DFT results

MgTiCuIn (P4mm), (110)-oriented surface, 8.5 Å film / PBEsol / γ_surf: 1.22 J m⁻²